Simulation summary

crystal & symmetry & system & functional & remark & result \\
\hline
monoclinic Au2CaS3SnTe & Cm, #8 & - & r2SCAN & - & calculated density 5.995 g/cm³; mean nearest-neighbour (NN) spacing 2.461 Å; length of lattice vector a 8.991 Å; unit-cell edge length b 9.172 Å; lattice parameter c 6.803 Å; β angle of the conventional unit cell 129.9 deg \\
MgScInS4 & Imma & - & mBEEF & - & heat of formation -1.5 eV/atom \\
cubic BiCuSn & F-43m, #216 & - & PBEsol & - & elastic stiffness constant C11 109.4 GPa; elastic stiffness constant C12 51.60 GPa; elastic stiffness constant C44 -1.33 GPa \\
monoclinic Mo5NbTi2 & C2/m, #12 & - & PBEsol & - & lowest optical phonon frequency at Γ (imaginary shown as negative) 159.0 cm-1; λ 0.563; electronic mean free path at T = 300 K 5.986 nm \\
tetragonal LuO4Sb & I41/a, #88 & - & PBEsol & - & heat of formation -2.4 eV/atom \\
trigonal N4RuTa3 & P-3m1, #164 & - & PET-MAD-S 1.6 (machine-learned potential) & without LO-TO splitting & top zone-centre optical mode 673 cm-1 \\
trigonal Al2Mg2S3Te2 & P-3m1, #164 & ε_biax = -2.4% in the (0001) plane & r2SCAN+D3(BJ) & - & E(ε) − E(0) 10.80 meV/atom; mean in-plane stress (negative in compression) -3.147 GPa \\
C40 Ge2Ta & - & - & PET-OMAD-S (machine-learned potential) & without LO-TO splitting & top zone-centre optical mode 246 cm-1 \\
Li2BaMg2Ga2 & R-3m & - & HSE06 & - & lowest optical phonon frequency at Γ (imaginary shown as negative) 64.16 cm-1 \\
monoclinic Cd3STe3Zn & Cm, #8 & - & PBEsol & - & V/N 30 Å³ per atom \\
hexagonal Co3Ni2Pd & P-6m2, #187 & ε_biax = -0.5% in the (11-20) plane & HSE06 & doubtful: the cell isn't fully relaxed & density of states N(E) averaged over approximately EF ± 0.2 eV 0.262 states/eV per atom; degree of spin polarisation around EF -15.02 %; largest atomic spin magnetic moment 2.339 μB; E(ε) − E(0) -140.8 meV/atom; mean in-plane stress (negative in compression) -4.144 GPa \\
Pd4Ga & Cmmm & - & PBEsol & without LO-TO splitting & top zone-centre optical mode 247 cm-1 \\
cubic F3V & Pm-3m, #221 & - & LDA+U & doubtful: the run may have ended in a false, metastable or unconverged electronic or spin state & density of states N(E) averaged over approximately EF ± 0.4 eV 0.591 states/eV per atom \\
InGaAl3Sb5 & R3m & - & r2SCAN & - & V/N 30 Å³ per atom \\
Na2PdPtP2S8 & Fmmm & - & r2SCAN & - & heat of formation -0.7 eV/atom \\
orthorhombic Al2O8PSb & Cmmm, #65 & - & PBEsol & - & heat of formation -2.3 eV/atom \\